At the r2SCAN level, Ba<sub>2</sub>BiNbO<sub>6</sub> (Amm2, No. 38) (P = 2.5 GPa) (remark: doubtful: the k-mesh, or the interpolation on it, may be too coarse) shows a maximum distance from O to its first-shell neighbors of 2.236 Å and a volume strain ε<sub>V</sub> of -3.614 %.
According to optB88-vdW, PdHgPb<sub>4</sub> (I422, No. 97) (-2% [001] uniaxial strain) has an atomic volume of 27.0 Å³ per atom.